Cs2K2LiInSn3 (Cc) by HSE06 → calculated energy band gap 0.93 eV